First-principles data

4H-SiC, Be dopant on a Si site paired with a F dopant on a C site, 4H polytype, charge 0, spin 1/2, on the hexagonal site of Si and the quasi-cubic site of C, about C1 symmetry, nucleus: Si with 4 C at 1.87 to 1.89 Å, 2.92 Å from the atom with the most spin by DD-PBE0 on HSE06 geometries (remark: this charge is never the stable one; the isotropic part lacks core polarization) => ²⁹Si isotropic hyperfine coupling constant -42.6 MHz, axial spin-dipolar term b of the ²⁹Si A-tensor (A∥ = a_iso + 2b) -1.98 MHz
diamond cubic Si (space group Fd-3m), substitutional B impurity paired with a substitutional Se impurity, charge 0, spin 1/2, about Cs symmetry, nucleus: Si with 4 Si at 2.36 to 2.37 Å, 8.09 Å from the atom with the most spin by PBEsol on HSE06 geometries (remark: probably depends on the cell's size; the isotropic part lacks core polarization) => ²⁹Si isotropic hyperfine coupling constant -14.9 MHz, axial spin-dipolar term b of the ²⁹Si A-tensor (A∥ = a_iso + 2b) -0.30 MHz